Simulation summary

1. ZrTiInC (P-6m2), neutral N at an interstitial site, 32-atom cell: DFT-PBEsol density of states within about 0.4 eV of the Fermi level 0.387 states/eV per atom
2. Zr2Ti3N5 (I4/mmm): DFT-r2SCAN density of states within about 0.4 eV of the Fermi level 0.393 states/eV per atom
3. hexagonal PtSn, neutral Pt monovacancy, 32-atom cell: DFT-r2SCAN density of states within about 0.4 eV of the Fermi level 0.362 states/eV per atom
4. B1 cadmium oxide: rSCAN density of states within about 0.4 eV of the Fermi level 0.026 states/eV per atom